Computed values

r2SCAN meta-GGA gives the sodium uranium neptunium nitride Na2UNpN4 [P2/m] an effective mass of holes in the b direction of 0.97 m_e.